{"compound": "CdCsP", "space_group": "Cmce", "method": "HSE", "calculated band gap Eg [eV]": 1.36}
{"compound": "FeZrTe", "space_group": "F-43m", "method": "HSE", "calculated Eg (direct) [eV]": 2.54, "calculated band gap in the presence of spin-orbit coupling [eV]": 1.77}
{"compound": "Suzuki phase MgLi₆Br₈", "system": "(311) slab", "method": "r²SCAN", "γ_surf [J m-2]": 0.26}
{"compound": "Ti₂ZrZn₃N₆", "space_group": "Cmc2₁", "method": "r2SCANh", "volume [Å³ per atom]": 11.2}
{"compound": "SnAuHgRbTe₄", "space_group": "C2", "method": "r²SCAN", "formation enthalpy [eV atom⁻¹]": -0.45}
{"compound": "Li₃BO", "space_group": "P3̄m1", "system": "(0001) slab", "method": "r²SCAN", "γ_surf [J m-2]": 0.16}
{"compound": "Mn4Fe3", "space_group": "P6/mmm", "method": "r²SCAN", "largest site-resolved magnetic moment [μ_B]": 3.82, "magnetization [T]": 0.91, "absolute DOS spin polarization at EF [%]": 9}
{"compound": "CdAsP", "space_group": "P4₁2₁2", "system": "temperature: 600, bands: hse06, carriers: electrons, doping: 19", "method": "AMSET without the carriers' screening of phonons (r2SCAN's bands fitted to HSE06's, with spin-orbit coupling)", "electron mobility at 600 K (AMSET) [cm2/V·s]": 37, "second-best-axis μn at 600 K computed with AMSET [cm2/V·s]": 45, "POP share of the total electron scattering rate at 600 K (pure crystal) [%]": 93, "polar optical phonon scattering rate of electrons in the pure crystal at 600 K [per ps]": 62.4, "electron drift mobility μ computed using AMSET at a carrier density of 10¹⁹ cm⁻³ and 600 K [cm2/V·s]": 27, "electrical conductivity at an electron concentration of 10¹⁹ cm⁻³ and 600 K (AMSET) [S/cm]": 44}